Simulation summary

Task: estimate the PBE+D3(BJ) result for Mo2Se3Te (P3m1).
Answer: density 7.415 g/cc, mean nearest-neighbor separation 2.561 Å, a-axis length 3.331 Å, c 12.97 Å and avg. NN distance at the Mo site (6 neighbors) 2.576 Å